Computed values

| formula | symmetry | functional | ΔH<sub>f</sub> [eV per atom] |
|---|---|---|---|
| SrP<sub>2</sub>O<sub>4</sub>F<sub>4</sub> | No. 15 | r2SCAN+rVV10 | -2.94 |